DFT results

tetragonal Nb4N3 in No. 139, V_N–H complex, energetically most favorable N site, H adjacent to 6 Nb; PBEsol on rescaled r2SCAN geometries (remark: not checked against measurements; a site further from the vacancy may bind it more); binding energy of interstitial hydrogen to the vacancy excluding ZPE (positive for attraction) -0.24 eV; trapping energy of interstitial hydrogen at the vacancy (positive if trapping is favourable, including r2SCAN zero-point energy) -0.26 eV